We ran r²SCAN+U on AgMnF6 (space group P-1, triclinic) and found that its theoretical density is 4.53 g/cm3 and its E_hull (compound itself excluded from the hull) is -54 meV per atom.
We ran r²SCAN+rVV10 on KTl8YTe6 (space group I4/m) and found that its formation energy is -0.67 eV/atom.
When Ti2MoFe4Sn (space group P4/mmm) is calculated with r²SCAN, the compression modulus is 128 GPa.
We ran r²SCAN+rVV10 on SrAs2O6 (space group P-31m) and found that its calculated band gap E_g is 4.43 eV.
When silicon tetraiodide (SiI4) (space group I-42m, tetragonal) is calculated with r²SCAN, the magnetic moment is 0.00 μB/atom.
When CsFe12Si16O48 (space group C2) is calculated with r²SCAN+U+rVV10, the shear modulus G is 30 GPa and the Young's modulus of elasticity is 77 GPa.
When Sr2TiSiO6 (space group P21/c) is calculated with r²SCAN+rVV10, the magnetic moment is 0.00 μB/atom.
We ran r²SCAN+rVV10 on Sc(AsF6)F2 (space group Pmn21, orthorhombic) and found that its formation energy is -3.05 eV/atom.
When BiIrO3 (space group P3m1, trigonal) (spin-paired calculation) is calculated with r²SCAN+rVV10, the theoretical density is 11.29 g/cm3, the cohesive energy E_c is 4.73 eV/atom and the total DOS at the Fermi energy is 0.331 per eV per atom.
When Y2V3Ni (space group C2) (no spin) is calculated with r²SCAN, the calculated band gap E_g is 0.00 eV.
We ran HSE on scandium(III) telluride (Sc2Te3) (space group Fddd, orthorhombic) and found that its calculated smallest direct gap is 0.60 eV.
We ran the RPA on formation and cohesion (on r²SCAN's orbitals) on Si3B22C4 (space group Cm, monoclinic) and found that its RPA-calculated E_form is -0.04 eV/atom and its RPA cohesive energy is 5.73 eV/atom.
We ran r²SCAN on Ba8Sc2Cr4Hf5V2As2O20 (space group P4/mmm, tetragonal) (remark: the magnetic order is undecided) and found that its maximum on-site magnetic moment is 2.67 μB, its J_s is 0.15 T and its Fermi-level spin polarization magnitude is 27 %.
We ran r²SCAN on CaAlIO6 (space group P312, trigonal) and found that its compression modulus is 116 GPa.
When GaTi3N4 (space group P3m1, trigonal) (spin-paired calculation) is calculated with r²SCAN, the theoretical density is 5.60 g/cm3, the cohesive energy E_c is 6.01 eV/atom and the total DOS at the Fermi energy is 0.306 per eV per atom.
We ran r²SCAN+U on NiScRhO5 (space group Cc) and found that its theoretical density is 5.73 g/cm3, its E_hull (compound itself excluded from the hull) is 110 meV per atom and its total DOS at the Fermi energy is 0.25 per eV per atom.